formula	case	method	remark	result
O solute at the CSL-matched Ir(111)‖Ti(0001) interface	one solute per 1.02 nm² of interface, lattice-matched at 16:13 surface cells with a 13.9° twist, mismatch strain of 2.7% and 2.7% taken up by Ti	GGA-PBEsol	the same calculation in r2SCAN missed its lab check; an idealized interface, with no sites tried inside the Ti; the interface's composition is only metastable; a lower structure may exist; a lower, rearranged form isn't counted; the conductor would break within itself first	Rice-Wang change in the work of separation per solute atom (negative if embrittling) (solute on the Ti fracture surface) -1.38 eV
interstitial C at the coincidence interface of tetragonal MoSi2(110) with Ti-terminated TiN(111)	Γ = 1/0.71 atoms/nm², 4:9 interface supercell, twisted by 0.1°, TiN lattice strained 0.9% and 0.6%	r²SCAN	this method missed its lab check; an idealized interface, with no sites tried inside the TiN; the conductor would break within itself first	Rice-Wang change in the work of separation per solute atom (negative if embrittling) (solute on the MoSi2 fracture surface) -0.54 eV; change in the work of separation per area (solute on the MoSi2 fracture surface) -0.12 J/m²
Si at the coincidence interface of Rh(111) with N-terminated WC-type TaN(0001)	one solute atom per 1.00 nm², matched at 16:13 surface cells, rotated by 13.9°, TaN strained by 1.5% and 1.5%	r²SCAN	this method missed its lab check; an idealized interface, with no sites tried inside the TaN; the host has moments that may be an artifact; the fracture surfaces are metastable	Rice-Wang change in the work of separation per solute atom (negative if embrittling) (solute on the TaN fracture surface) 0.14 eV; change in the work of separation per area (solute on the TaN fracture surface) 0.02 J/m²
oxygen at the coincidence-lattice interface between the (001) faces of Cu and TiN	Γ = 1/0.83 atoms/nm², 13:9 interface supercell, twisted by 33.7°, TiN lattice strained 1.5% and 1.5%	r²SCAN	this method missed its lab check; an idealized interface, with no sites tried inside the TiN	Rice-Wang change in the work of separation per solute atom (negative if embrittling) (solute on the TiN fracture surface) -1.67 eV; change in the work of separation per area (solute on the TiN fracture surface) -0.32 J/m²